Simulation summary

## solution-phase reaction HF + SiH2Br(SiH3) → HBr + SiH2F(SiH3) (solvent: water), undissociated species, c = 1 mol/L, pure H2O as implicit solvent only
LC-ωPBE-D3(BJ)/SMD//B3LYP-D4 results
remark: checked against only a few measurements; the continuum hydrates HF too weakly
ΔrG(25 °C): -16.7 kJ/mol

## solution-phase reaction H2O2 + Si(OH)3(AsH2) → H2O + Si(OH)3(OAsH2) (solvent: water), undissociated species, c = 1 mol/L, pure H2O as implicit solvent only
DLPNO-CCSD(T)/CBS//B3LYP-D4 plus ωB97M-V/SMD solvation results
remark: checked against only a few measurements
ΔrG(25 °C): -403.2 kJ/mol

## solution-phase reaction SiH(OH)(CH3)(SiH3) + H2O → Si(OH)2(CH3)(SiH3) + H2 (solvent: water), undissociated species, c = 1 mol/L, pure H2O as implicit solvent only
LC-ωPBE-D3(BJ)/SMD//B3LYP-D4 results
remark: checked against only a few measurements
ΔrG(25 °C): -79.8 kJ/mol

## solution-phase reaction H2O2 + SiH(OH)(GeH3)2 → H2O + SiH(OH)(GeH3)(OGeH3) (solvent: water), undissociated species, c = 1 mol/L, pure H2O as implicit solvent only
r2SCAN-D4/SMD//B3LYP-D4 results
remark: checked against only a few measurements
ΔrG(25 °C): -444.5 kJ/mol